First-principles data

Crystal & Symmetry & Case & Method & Remark & Result \\
\hline
tetragonal Cu₂NbTi₃ & P4/mmm, tetragonal & - & HSE & - & calculated bandgap 0.00 eV \\
rhombohedral In₇PBi₄Sb₂ & R3m, rhombohedral & - & GGA-PBEsol & - & cell volume per atom 35.1 Å³ per atom \\
tetragonal Ga₂CuTe₄ & I4̄2m, tetragonal & started as I-42m & r²SCAN & - & θD^el 184.3 K \\
monoclinic Sn₃VS₅Se₃ & Cm, monoclinic & - & HSE & - & maximum local spin moment 1.160 μ_B \\
triclinic Cu₄PtCo₂ & P1, triclinic & - & GGA-PBEsol & - & density of electronic states g(E) within roughly 0.2 eV on either side of the Fermi level 0.837 states/eV per atom; spin polarisation near the Fermi level -61.46 %; maximum local spin moment 1.611 μ_B \\
hexagonal Ag₂Ca & P6/mmm, hexagonal & - & GGA-PBEsol & - & density of electronic states g(E) within roughly 0.2 eV on either side of the Fermi level 0.358 states/eV per atom; mean carrier speed at the Fermi energy 8.448 10⁵ m/s; G_Hill 18.63 GPa; E_VRH 49.73 GPa; C11 106.3 GPa; C12 70.97 GPa \\
BaPbI & R-3m & - & r²SCAN & - & calculated bandgap 0.00 eV \\
tetragonal SnNiCa & P4/nmm, tetragonal & -2% uniaxial strain along [001] & GGA-PBEsol & - & density of electronic states g(E) within roughly 0.2 eV on either side of the Fermi level 0.719 states/eV per atom; strain energy 2.461 meV/atom; tension-positive uniaxial stress -1.717 GPa \\
rhombohedral Ge₅S₂Se₂Te & R3m, rhombohedral & - & PET-OMat-S (machine-learned potential) & - & C44 27.12 GPa; ν (Hill average) 0.259; speed of sound (longitudinal, polycrystalline) 3.526 km/s; S-wave velocity of the polycrystalline material 2.010 km/s; θD^el 231.7 K \\
V5Ge & P-62m & - & DFT-LDA & doubtful: it includes the strain energy of another functional's geometry & ΔEf 0.01 eV atom⁻¹ \\
rhombohedral FeNaAs₂O₆ & R3, rhombohedral & - & r²SCAN & not the ground state & hole eff. mass (directional harmonic avg.) 4.240 m₀; maximum local spin moment 4.079 μ_B \\
monoclinic Zr₃S₃Se₂Te & Cm, monoclinic & -4.5% biaxial strain in the (001) plane & rev-vdW-DF2 & - & cell volume per atom 23.3 Å³ per atom \\